Simulation summary

crystal  symmetry  case  theory  remark  highest phonon wavenumber at q = 0 (without LO–TO splitting) [1/cm]
trigonal MoSiGe  #153  +1.5% biaxial strain in the (0001) plane  DFT-PBEsol  without LO-TO splitting  358
tetragonal CrNi5  #123  -  MEAM (force field)  without LO-TO splitting  309
orthorhombic ordered Ge1.5Sn1.5C  #25  -  DFT-r2SCAN  without LO-TO splitting  703
AlB2-type ScZn2  -  -2% biaxial strain in the (0001) plane  DFT-HSE06  without LO-TO splitting  237